Within PBE, a two-dimensional crystal of tungsten disulphide (under an in-plane biaxial strain of +1.5%) is found to have a valence band maximum below the vacuum level of 5.64 eV.
A two-dimensional crystal of Hf1 S1 Se1 (under an in-plane biaxial strain of +0.5%) was studied in r²SCAN (remark: doubtful), where its valence band maximum below the vacuum level equals 6.19 eV.
Within PBE, a sheet of Ge2NCl (+1% biaxial strain in its plane) is found to have a valence band maximum below the vacuum level of 4.69 eV.
A two-dimensional crystal of Ag1 Bi1 Cl4 was studied in r²SCAN, where its valence band maximum below the vacuum level equals 6.46 eV.
Within PBE, a two-dimensional crystal of S6 Sn2 Zr1 is found to have a valence band maximum below the vacuum level of 6.66 eV.
A two-dimensional crystal of S1 Sn2 Te1 was studied in HSE06@PBE, where its valence band maximum below the vacuum level equals 4.18 eV.
A two-dimensional crystal of vanadium diselenide (under an in-plane biaxial strain of +1%) was studied in rSCAN, where its valence band maximum below the vacuum level equals 5.97 eV.
Within r²SCAN+SOC, a two-dimensional crystal of Ga1 In1 Te2 (remark: doubtful) is found to have a valence band maximum below the vacuum level of 5.31 eV.
Within HSE06@PBE, a sheet of WMoS2Se2 (+2.25% biaxial strain in its plane) is found to have a valence band maximum below the vacuum level of 5.65 eV.
Within HSE06, a two-dimensional crystal of Ge1 Se2 Sn1 (under an in-plane biaxial strain of +1.2%) (remark: doubtful: the k-points may have missed a band edge, or a crossing of bands) is found to have a valence band maximum below the vacuum level of 5.25 eV.
A two-dimensional crystal of Pb2 S1 Se1 (-1% in-plane uniaxial strain perpendicular to the shortest lattice vector) was studied in HSE06@PBE (remark: doubtful), where its valence band maximum below the vacuum level equals 4.71 eV.
Within HSEsol, a two-dimensional crystal of Cd1 Pt3 Se4 (remark: doubtful) is found to have a valence band maximum below the vacuum level of 6.23 eV.